{"formula": "the reaction Mo(NH3)Br4* → Mo(NH2)Br4* + H* on Mo/N-terminated β-Mo2N(001)", "xc": "optB88-vdW//rev-vdW-DF2", "remark": "the same calculation in rev-vdW-DF2 missed its lab check", "activation barrier relative to the adsorbed reactant [eV]": 1.27}
{"formula": "the reaction BH2OC(CF3)(CHC(CF3)(O))* → hfac* + BH2* on Rh(211)", "case": "hfac: hexafluoroacetylacetonate", "xc": "r2SCAN+rVV10//rev-vdW-DF2", "remark": "the same calculation in rev-vdW-DF2 missed its lab check; the slab's lower magnetic state isn't used", "activation barrier relative to the adsorbed reactant [eV]": 1.34, "TS energy vs. gas-phase reactant [eV]": -2.35}